When a Ga atom (bonded to 5 O; 2.46 Å from the defect) at interstitial H (charge -1; as a hydroxyl; nearest metals Zn at 2.4 Å, Ga at 2.5 Å, Ga at 2.7 Å, Zn at 2.9 Å and Zn at 2.9 Å) in non-crystalline InGaZnO4 is calculated with r²SCAN (remark: not checked against measurements; a learned potential made the glass; it may ionize in a larger cell; metals trap two of the electrons, and in HSE06 such forms are almost never as stable as charge +1; without the cell's charged background, about 0.2 eV higher per unit of positive charge; with the core hole its sign may differ), the initial-state Ga 1s binding energy relative to the average for gallium in the defect-free film is -0.05 eV and the change in the atom's initial-state Ga 1s binding energy on introducing the defect is -0.16 eV.